orthorhombic perovskite SrNbO3(001), 5.7 Å film
functional: PBEsol
work function: 2.6 eV

Cs2KRhCl6 (Fm-3m), neutral chlorine-site vacancy, 40-atom cell, from the pure elements
functional: HSE06
remark: doubtful: it includes the strain energy of another functional's geometry
formation energy: 2.0 eV